Computed values

Calculations on Hf<sub>2</sub>CN (space group R-3m) with WC yield a near-Fermi-level density of states (DOS, window half-width ≈ 0.4 eV) of 0.241 states/eV per atom.